Compound	Case	Theory	Remark	Quadrupole coupling C_Q of ¹⁷O [MHz]	Field-gradient asymmetry η
amorphous-phase InGaZnO4	O atom (bonded to 3 In and 1 Zn; 2.57 Å from the defect) at interstitial H (charge -1; as H on metal; nearest metals Ga at 1.6 Å, Zn at 1.8 Å, Ga at 2.9 Å, In at 3.0 Å and Ga at 3.2 Å)	r2SCAN	such values missed their lab check; a learned potential made the glass; usually not the lowest form at this charge	-2.10	0.77